Simulation summary

- Mo(CO)5 adsorbed on Si-terminated tetragonal MoSi2(112) precovered with 15.7 Si per nm², 1.65 nm² cell: r²SCAN+rVV10//rev-vdW-DF2 (remark: the same calculation in rev-vdW-DF2 missed its lab check on clean surfaces; the search may have missed a lower arrangement of the layer; the layer is metastable) ΔE$_f$ [Mo(s), CH$_4$(g), H$_2$O(g), H$_2$(g) reference] 9.61 eV, change in adsorption energy relative to the clean surface (positive = weaker binding) -0.08 eV
- Fe on Ga's site with added H near the interface of amorphous Al2O3 on amorphous InGaZnO4, 2.3 Å into the amorphous InGaZnO4 from interface 1: HSE06 (remark: one site in one model; the glass itself may hold the carrier; this method missed its lab check) ε(+2/+1) − E$_{VBM}$, a-InGaZnO$_4$ 0.94 eV
- gaseous Se(vinyl)Cl, name: chloro(vinyl)selenium: ωB97M-V//ωB97X-D3(BJ) energy of the optimised cation relative to the vertically ionised molecule -0.08 eV, ΔE$_{relax}$ (anion, neutral geometry → anion geometry) -1.40 eV
- decomposition of adsorbed CHCHCCCH to adsorbed CHCHC and adsorbed CHC on Co/Si-terminated CoSi(100): rev-vdW-DF2 (remark: this method missed its lab check) intrinsic activation energy of the surface step, from the adsorbed reactant 1.19 eV
- Cu_1 on Zr(0001): transition-state theory on r²SCAN+rVV10 with PBEsol's prefactor (remark: this method missed its lab check on barriers; the slab's magnetism may be an artefact; only a scale, as the barrier is under 3 kT) per-path rate constant for hopping in the lowest-barrier direction at 25 °C 2e+11 s⁻¹, per-path rate constant for hopping in the lowest-barrier direction at 100 °C 3.1e+11 s⁻¹, per-path rate constant for hopping in the lowest-barrier direction at 250 °C 5.2e+11 s⁻¹, per-path rate constant for hopping in the lowest-barrier direction at 400 °C 6.9e+11 s⁻¹
- Bi atom inserted into amorphous Si$_3$N$_4$, q = +1, E$_F$ = E$_g$/2 above the VBM, average of the lowest-energy sites of all cells: r²SCAN+rVV10 on r²SCAN geometries (remark: not checked against measurements; a learned potential made the glass; the guest binds to a flaw of the glass in some cells) solution energy relative to bulk Bi 3.34 eV, dissolution energy with respect to a free Bi atom 0.80 eV
- gallium substituting for hafnium near the interface of amorphous HfO$_2$ on amorphous InGaZn$_4$O$_7$, within a-HfO$_2$, 3.8 Å beyond interface 1, first shell of 7 O: TASK (remark: one site in one model; shallow levels aren't counted; includes a wider rearrangement of the stack; its depth differs with its charge) thermodynamically stable charge state with E$_F$ at the valence band maximum of amorphous InGaZn$_4$O$_7$ 1 e, charge state of lowest formation energy at the conduction band minimum of amorphous InGaZn$_4$O$_7$ -1 e
- unsupported (112) thin film of I41/amd anatase TiO$_2$ with a thickness of 2 metal-atom layers, without adsorbed species: r²SCAN+rVV10 (remark: not checked against measurements; the film left that phase as it relaxed, and what it became depends on the search; the k-mesh can miss a band edge) E$_{vac}$ − E$_{VBM}$ averaged over both surfaces 8.61 eV, χ (mean of both faces) 4.63 eV, calculated band gap (counting any surface states) 4.0 eV
- a 2-atom W cluster on Si(100)-(2×1), with one H on each dimer atom, lowest form found, including any reaction with the surface: PBEsol (remark: the same calculation in r2SCAN+rVV10 missed its lab check; an atom lies within the surface; includes the cost of raising sunken adatoms to the surface; it reacts with the surface, and a lower structure may well be missing) energy gain per atom on clustering of isolated adatoms (positive if clustering is favourable) 0.97 eV
- a-InGaZnO$_4$ (cooling rate 270 K/ps), O atom (bonded to 1 In, 2 Ga and 1 Zn; 2.88 Å from the defect) at interstitial H (charge -1; as a hydroxyl; nearest metals Ga at 2.2 Å, Ga at 2.3 Å, Ga at 2.6 Å, Zn at 2.7 Å and Ga at 2.8 Å): r2SCAN (remark: such values missed their lab check; a learned potential made the glass; metals trap two of the electrons, and in HSE06 such forms are almost never as stable as charge +1; includes a lasting rearrangement of the glass) oxygen-17 quadrupolar coupling C_Q -3.44 MHz, quadrupolar asymmetry parameter η$_Q$ 0.67
- 2H-tungsten(IV) sulfide, Ge-for-S substitution (Ge$_{\mathrm{S}}$): r²SCAN+rVV10 with HSE06 band edges ZPL energy for hole capture by the -2 charge state 1.04 eV, lattice relaxation energy for hole capture by the -2 charge state 0.11 eV, average phonon energy for hole capture in charge state -2 23 meV, lower bound on the HR factor for hole capture at charge -2 5.0, classical hole capture barrier (q = -2) 1.91 eV, photoluminescence linewidth at room temperature for recombination of a valence-band hole with the defect in charge state -2 0.19 eV
- freestanding ZrO$_2$ membrane with (111) faces and 5 cation layers, derived from the monoclinic P21/c polymorph, HCl adsorbed on both faces, 3 per 49 Å² on each: one-shot HSE06 on r²SCAN+rVV10 orbitals and geometries (remark: not checked against measurements; sensitive to the arrangement of H) ionization energy shift with respect to the bare film (referenced to the bulk band edge, average of both faces) 1.14 eV
- interstitial Cl in amorphous In-Zn oxide (In:Zn = 5:1), at a site where it rests at charge -1 as a chloride ion, with Cl bonded to In at 2.48 Å, Zn at 2.78 Å, In at 2.83 Å, Fermi level at the conduction band minimum, against ½Cl2: r2SCAN (remark: a learned potential made the glass; not checked against measurements; one site in one model) energy of formation for charge state -1 -1.10 eV
- initially bare W(110), after adsorbing 10.6 F per nm², removal of one surface atom as W(g), 0.85 nm² cell: r²SCAN+rVV10 (remark: not checked against measurements; an upper bound) ΔE$_{removal}$ at the most favorable site found, with any ligands drawn from the surface 8.37 eV
- amorphous oxide of In and Ga in the atomic ratio 1:5, O atom (neighbours Ga at 1.88 Å (which has 4 O), Ga at 1.95 Å (6 O), In at 2.08 Å (5 O); H at 2.21 Å; 2.21 Å from the defect) at an O vacancy holding two H (charge +1; as two H on metals; the missing O was bonded to 1 In and 3 Ga; nearest metals Ga at 2.1 Å, Ga at 2.3 Å, In at 2.3 Å, Ga at 2.9 Å and In at 3.6 Å): HSE06 on r²SCAN geometries (remark: a learned potential made the glass; the structure isn't a minimum in HSE06; this form is never the stable one in HSE06) N$_s$↑ − N$_s$↓ in the atom's PAW sphere 0.004 electrons, atomic p spin population (PAW sphere) 0.077 electrons
- crystalline InGaZnO$_4$ (R3m) containing 7.7×10²⁰ cm⁻³ of substitutional H on 1.56% of the O positions, crystal with Ga and Zn in separate layers, periodic array of neutral dopants, site beside 1 Ga and 3 Zn, at the undoped r2SCAN lattice, no spin-orbit coupling: TASK on r²SCAN geometries (remark: not checked against measurements) Fermi level relative to the conduction band minimum of the undoped host at the same electron concentration with a jellium background 0.925 eV
- interstitial H near the Si(001)/HfO$_2$ interface, 0.3 Å into the Si from interface 1, the upper (001) face of Si against HfO2, bonded to 1 O at charge +1, bonded to 2 Hf at charge -1: HSE06 (remark: one site in one model; shallow levels aren't counted; its depth differs with its charge) Fermi-level-independent charge state within the band gap of Si 1 e
- adsorbed HF + adsorbed O → adsorbed OH + adsorbed F over Rh(111): RPBE//rev-vdW-DF2 (remark: not checked against measurements) reaction energy with each species adsorbed separately 0.43 eV
- an isolated pair of neutral Ge atoms, lowest electronic state found, relative to the separate atoms: scalar-relativistic PBE0 (remark: not checked against measurements) pair interaction energy at an interatomic distance of 2 Å -2.045 eV
- titanium(IV) carbide (space group Fm$\bar{3}$m), Ag in solid solution, element-rich limits at μ$_i$ = μ$_i$(pure element) or where a vacancy formation energy reaches zero, other compounds neglected: PBEsol on r²SCAN geometries (remark: the same calculation in r2SCAN missed its lab check; this route is in doubt) activation energy for Ti-vacancy-mediated diffusion at equilibrium under Ti-rich conditions, referenced to the most stable site 10.01 eV, activation energy for Ti-vacancy-mediated diffusion at equilibrium under C-rich conditions, referenced to the most stable site 8.00 eV
- adsorbed SiCl$_2$OCH$_3$ on Si-terminated NbSi$_2$(10$\bar{1}$2): RPBE//rev-vdW-DF2 (remark: the same calculation in rev-vdW-DF2 missed its lab check) ΔE$_{form}$ against gas-phase CH$_4$, H$_2$O, SiH$_4$, HCl and H$_2$ -1.21 eV
- Sc-doped β-Ga$_2$O$_3$ (C2/m, 1.67% of Ga sites substituted, 6.3×10²⁰ cm⁻³), neutral impurity under periodic boundary conditions, site surrounded by 6 O, cell held at the undoped r2SCAN lattice, without spin-orbit coupling: r2SCAN (remark: not checked against measurements) impurity scattering potential for electrons (rms matrix element times cell volume) at q = 0.56 Å⁻¹ and 0.92 eV from the conduction band edge 37 eV Å³
- asymmetric Σ23 high-angle grain boundary of bcc Mo, (5 $\bar{1}$4 3)/($\bar{5}$ $\bar{1}$3 6), 40.5°, hosting an C interstitial, site ranked 1 of 82 by stability with a machine-learned interatomic potential (1 = most stable), 0.66 solute atoms/nm²: PBEsol (remark: not checked against measurements) impurity segregation energy from the most stable site in the molybdenum bulk (negative if the impurity is bound) -2.65 eV
- amorphous In-Ga-Zn-O (In:Ga:Zn = 1:3:6), O atom (neighbours Ga at 1.86 Å (which has 3 O), Zn at 1.95 Å (4 O), Zn at 1.99 Å (4 O), Zn at 2.20 Å (5 O); 2.77 Å from the defect) at an O vacancy (charge +1; the missing O was bonded to 1 Ga and 2 Zn; nearest metals Ga at 1.6 Å, Zn at 1.7 Å, Zn at 2.6 Å, Ga at 3.0 Å and Zn at 3.7 Å): r2SCAN (remark: not checked against measurements; a learned potential made the glass; this form is never the stable one in HSE06) isotropic hyperfine interaction constant of the ¹⁷O nucleus -33.5 MHz, smallest-magnitude ¹⁷O A-tensor principal component -20.0 MHz, ¹⁷O hyperfine tensor eigenvalue of second-largest magnitude -20.1 MHz, largest-magnitude ¹⁷O A-tensor principal component -60.5 MHz
- 4H-carborundum, Ca-for-C substitution (Ca$_{\mathrm{C}}$), Wyckoff 2b site, 4-fold coordinated by Si, mean neighbour distance 1.88 Å: HSE06 d$_{min}$(Ca–C), q = -2 2.49 Å, calcium displacement from the lattice site in the -2 charge state 0.85 Å
- Cu$_2$O(100) with 5.6 bridging OH/nm² (model of native copper oxide), reaction [C4H10O3P]* + Ru(tmm)(CO)3 → [C4H10O3P]Ru(tmm)(CO)2* + CO (Ru(tmm)(CO)3 = tricarbonyl(trimethylenemethane)ruthenium) at a full inhibitor layer of butylphosphonic acid (bound by BuPO3H2 + OH* → PC4H10O3* + H2O; 5.6 per nm²), 1.43 nm² periodic slab, gas held at 10 Pa: transition-state theory on optB88-vdW//r²SCAN+rVV10 (remark: not checked against measurements; from a constrained structure, not a true saddle; the final products' energy is unknown; with estimated vibrations) log10(net TOF / s⁻¹) at 150 °C, without competing reactions -77.8, log10(net TOF / s⁻¹) at 250 °C, without competing reactions -63.1, log10(net TOF / s⁻¹) at 350 °C, without competing reactions -53.1
- carbon (space group Fd$\bar{3}$m), substitutional Si atom (Si$_{\mathrm{C}}$), BTE-RTA at 300 K, neutral defect density of 1e20 cm^-3: HSE06 (partly with r²SCAN force constants) + T-matrix and Boltzmann transport (remark: the same calculation in r2SCAN missed its lab check) frequency at which the cumulative κ$_L$ reaches 50% of its total 6.3 THz, phonon mean free path at 50% cumulative thermal conductivity 1600 nm
- gold (space group Fm$\bar{3}$m), freestanding nanowire (growth direction [100], diameter 1.32 nm), 32-atom repeat unit: r2SCAN (remark: this method missed its lab check on elements' work functions) work function Φ 4.99 eV
- gaseous WF2Cl⁺, triplet, cation of: chlorodifluorotungsten: ωB97X-D3(BJ) (remark: a ground state's spin is unsure) ZPE correction 0.153 eV
- F-substituted β-Ga$_2$O$_3$(010) (rearranged, initially clean, 0.7 O replaced per nm², 2 F per replaced O), periodic surface cell, 1.37 nm² in area: r²SCAN+rVV10 (remark: a rebuilt layer, which a real surface needn't reach) q_F from Bader charge analysis, averaged over added F with 2 Ga in the first coordination shell -0.76 e, average F-Ga distance for added F with 2 bonded Ga neighbors 1.968 Å
- supported Mo_6 cluster on bare MgO(100), without surface reaction: rev-vdW-DF2 (remark: the same calculation in r2SCAN+rVV10 missed its lab check; the flat form isn't level) energy of the heaped or upright form less the flat-lying form -1.67 eV
- reaction IrCp(CO)2(g) + 12 H2O(g) → Ir(s) + 7 CO2(g) + 29/2 H2(g): r²SCAN+rVV10//rev-vdW-DF2 (remark: this method missed its lab check, putting depositions too far uphill) reaction energy without zero-point or thermal corrections 4.65 eV, reaction free energy at 200 °C with each gas at 1 bar -1.90 eV, reaction free energy at 300 °C with each gas at 1 bar -2.75 eV, reaction free energy at 400 °C with each gas at 1 bar -3.63 eV